According to r2SCAN meta-GGA, Mg2ZnCd3O6 (Cm, monoclinic) has an enthalpy of formation of -1.8 eV/atom. According to TPSS, Al2InNP2 (Pm, monoclinic) (remark: doubtful: it includes the strain energy of another functional's geometry) has an enthalpy of formation of -0.5 eV/atom. According to MACE-MPA-0 (machine-learned potential), GeSn2SiO8 (Imm2, orthorhombic) has an enthalpy of formation of -2.0 eV/atom. At the r2SCAN meta-GGA level, CaF2 (Fm-3m) (remark: doubtful: it includes the strain energy of another functional's geometry) shows an enthalpy of formation of -4.3 eV/atom. When it is measured, the formation enthalpy is -290 kcal/mol (298 K). According to DFT (PBE), Ti3CrFe4S8 (P-3m1, trigonal) has an enthalpy of formation of -0.8 eV/atom. At the r2SCAN meta-GGA level, HgCdSTe (R3m, rhombohedral) shows an enthalpy of formation of -0.4 eV/atom. At the PET-MAD-S 1.6 (machine-learned potential) level, InAl2P3 (Imm2, orthorhombic) shows an enthalpy of formation of -0.6 eV/atom. At the SevenNet-l3i5 (machine-learned potential) level, cubic Na3SbS4 shows an enthalpy of formation of -0.8 eV/atom. According to PET-OMAD-S (machine-learned potential), In2Ga2AsN3 (Fmm2, orthorhombic) has an enthalpy of formation of -0.1 eV/atom. According to PET-OMat-S (machine-learned potential), CoNi2Si6 (Immm, orthorhombic) has an enthalpy of formation of -0.4 eV/atom. According to optB88-vdW, CsSnI2Cl (P4/mmm, tetragonal) has an enthalpy of formation of -1.4 eV/atom. At the DFT (PBE) level, Zr3Sn3N8 (R-3m) shows an enthalpy of formation of -0.5 eV/atom. At the PET-OMAD-S (machine-learned potential) level, MgGeTe3 (Pm) shows an enthalpy of formation of -0.3 eV/atom. According to DFT-LDA, LuYB8 (Pmc21) (remark: doubtful: it includes the strain energy of another functional's geometry) has an enthalpy of formation of -0.6 eV/atom. According to MACE-MPA-0 (machine-learned potential), rock-salt BaTe (Fm-3m) has an enthalpy of formation of -1.8 eV/atom. Measurements on it find a formation enthalpy of -266 kJ/mol (NaCl type (B1), 298 K). According to DFT-LDA, Ni3PdGeSi3 (Pm, monoclinic) (remark: doubtful: it includes the strain energy of another functional's geometry) has an enthalpy of formation of -0.5 eV/atom. According to RPBE, rhombohedral Ca3SiO5 (R3m) (remark: doubtful: it includes the strain energy of another functional's geometry) has an enthalpy of formation of -2.9 eV/atom. In the lab, it shows a formation enthalpy of -700.6 kcal/mol (hatrurite). At the r2SCAN meta-GGA level, Bi2Ta3NbGe4Sb2 (I4mm) (remark: doubtful: it includes the strain energy of another functional's geometry) shows an enthalpy of formation of -0.1 eV/atom. At the PET-OMat-S (machine-learned potential) level, Cs2TiCl3Br3 (R3m) shows an enthalpy of formation of -1.9 eV/atom. According to DFT (PBEsol), In2AlGaO6 (Cm, monoclinic) has an enthalpy of formation of -2.1 eV/atom. According to SevenNet-0 (machine-learned potential), Cs4H4SeS3O16 (P1, triclinic) has an enthalpy of formation of -1.5 eV/atom. At the DFT-LDA level, LuCoTeSe (P3m1, trigonal) shows an enthalpy of formation of -0.8 eV/atom. At the DFT-LDA level, HInO2 (Pmn2_1, orthorhombic) (remark: doubtful: it includes the strain energy of another functional's geometry) shows an enthalpy of formation of -1.7 eV/atom. According to DFT (PBE), a two-dimensional crystal of WTiTeSe3 has an enthalpy of formation of -0.6 eV/atom. According to DFT (PBE), sulvanite-type Cu3NbSe4 has an enthalpy of formation of -0.5 eV/atom. At the SCAN level, MgZnSSe (P3m1) (remark: doubtful: it includes the strain energy of another functional's geometry) shows an enthalpy of formation of -1.1 eV/atom. According to DFT (PBE), YInP2 (R-3m) has an enthalpy of formation of -0.7 eV/atom. At the SevenNet-0 (machine-learned potential) level, MgGeO3 (C2/m, monoclinic) shows an enthalpy of formation of -2.2 eV/atom. Measurements on MgGeO3 (phase not stated) find a formation enthalpy of -1208.3 kJ/mol, or -2.5046 eV/atom (298 K). At the PBE+D3(BJ) level, Si2CO2 (I-4m2, tetragonal) shows an enthalpy of formation of -1.6 eV/atom. At the AM05 level, Al2PAs (R3m) (remark: doubtful: it includes the strain energy of another functional's geometry) shows an enthalpy of formation of -0.5 eV/atom. According to PBE+D3(BJ), Zr2Br5Cl3 (P1, triclinic) has an enthalpy of formation of -1.7 eV/atom. At the PBE+D4 level, Al5Ga3Te3Se3S2 (Pm) (remark: doubtful: it includes the strain energy of another functional's geometry) shows an enthalpy of formation of -0.5 eV/atom.